Calculated properties

With r²SCAN+rVV10, we obtain for Cu2AlS3 (Cc, no. 9) a cell volume per atom of 17.9 Å³ per atom.